First-principles data

## AsCo2Ga, (001) surface slab, roughly 9 angstroms thick, using the ordered phase's crystallographic axes
SCAN results
remark: doubtful
work function φ: 4.55 eV